orthorhombic barium tantalum oxide Ba$_{2}$Ta$_{2}$O$_{7}$ in Cmcm, orthorhombic was studied in r2SCAN, where its electronic contribution to the dielectric constant from r2SCAN equals 4.32.

tetragonal K$_{4}$SCl$_{2}$ in I4$_{1}$/amd, tetragonal was studied in r2SCAN, where its electronic contribution to the dielectric constant from r2SCAN equals 2.57.

Within r2SCAN, tetragonal Ga$_{4}$GeSb$_{2}$Te in I-42m, tetragonal is found to have an electronic contribution to the dielectric constant from r2SCAN of 14.49.